DFT results

Cs4SnGeI11Cl (space group Cm) by PBEsol -> enthalpy of mixing ΔH_mix from the R-3m end members Cs4SnGeCl12 and Cs4SnGeI12 5.752 meV atom⁻¹